* InGaZnO4 quenched into the amorphous state at 270 K ps⁻¹, O atom (bonded to 2 In and 1 Ga; 2.74 Å from the defect) at an O vacancy holding one H (charge -1; as H on metal; the missing O was bonded to 2 In and 1 Ga; nearest metals In at 1.8 Å, Ga at 2.1 Å, In at 2.4 Å, In at 3.5 Å and Ga at 3.5 Å): r²SCAN (remark: such values missed their lab check; a learned potential made the glass; it may ionize in a larger cell; metals trap two of the electrons, and in HSE06 such forms are almost never as stable as charge +1) quadrupole coupling C_Q of ¹⁷O 3.30 MHz, field-gradient asymmetry η 0.52
* Ta6/Ir(111), minimum-energy configuration found, non-reacted with the surface: PBEsol (remark: the same calculation in r2SCAN+rVV10 missed its lab check; a larger cell may hold a lower, longer shape; rests on an intact structure that is metastable against reacting with the surface) energy to split into adsorbed clusters of 4 and 2 atoms 0.62 eV
* gas-phase reaction RuCp2 + H2O → RuCp(OH) + CpH: CCSD(T)//PBE0-D3(BJ) (remark: not checked against measurements; the saddle lies below the separated products; the barrier from the reactants' complex may be much higher) activation enthalpy at 298 K (one step, from separated reactants) 223.5 kJ/mol
* gas-phase reaction Al(CH3CH(CH3)O)(CH3)2 + Si(OCH3)(OSiH3)3 → Al(CH3CH(CH3)O)(CH3O)(CH3) + Si(CH3)(OSiH3)3, second reactant: a molecular model of a methoxy group; surface modeled: silica: ωB97M-V//ωB97X-D3(BJ) (remark: not checked against measurements) activation enthalpy at 298 K (from separated reactants, singlet path) 11.0 kJ/mol
* model SiOCH: methylated a-SiO2, 2.8 Si-CH3 nm⁻², 1.4 OH nm⁻², reaction O-H* + B2H6 → O-BH2* + BH3* + H2 (with further changes of bonds), surface cell area 1.45 nm²: r2SCAN+rVV10 (remark: one patch of a glass that a learned potential made; other bonds change too; the slab may have a lower form) length of the new B-O bond in the product 1.36 Å
* hydroxylated m-ZrO2(-111) with 4.5 bridging OH/nm², tetrakis(dimethylamido)hafnium adsorbed on a full inhibitor layer of acetic acid (bound by AcOH + OH* → C2H3O2* + H2O; 4.5 per nm²), less one molecule per cell,, cell footprint 1.33 nm², gas pressure set to 10 Pa: transition-state theory on r2SCAN+rVV10 (remark: not checked against measurements; with estimated vibrations) log10 of the equilibrium fractional coverage by the intact molecule, ignoring reactions (250 °C) -11.5
* Zr [P63/mmc], Ta migration by the vacancy mechanism, on Zr's site, paired with a vacancy of Zr: RPBE on r2SCAN geometries (remark: the same calculation in r2SCAN missed its lab check on differences between solutes) activation energy of diffusion with equilibrium vacancies 2.90 eV, activation energy of diffusion at a fixed vacancy concentration 0.85 eV
* Ga2O3 model cluster Ga(OH)F(H2O)-OGa(OH)2(H2O) at the first transition state of its gallium–oxygen bond cleavage by HCl in aqueous medium, 3 further explicit waters, etchant at 1 mol/L, its parts already together, a path on which the metal first binds the new group; at this point: Ga-Cl forms: B3LYP-D4/C-PCM Ga-O distance (bond to the leaving group) 1.899 Å, magnitude of the imaginary frequency 42 cm-1, Ga-Cl distance (forming bond) 3.159 Å, angle between the forming bond and the bond to the leaving group 68 degrees